Simulation summary

V2WSi6 (C222) by HISS → density of states within about 0.2 eV of the Fermi level 0.213 states/eV per atom
ordered FrCl$_{0.4}$I$_{0.6}$ (C2/m) by DFT (PBEsol) → energy of formation -1.72 eV/atom
Bi$_2$S$_3$O$_{12}$ (C2/c) by PBEsol0 → calculated widest gap near the Fermi level 6.850 eV, calculated gap between filled and empty levels 6.850 eV
Ba$_5$AuAg$_4$ (P4/mmm), Ba$_{Au}^{×}$ defect, 40-atom cell by r2SCAN+SOC → density of states within about 0.4 eV of the Fermi level 0.789 states/eV per atom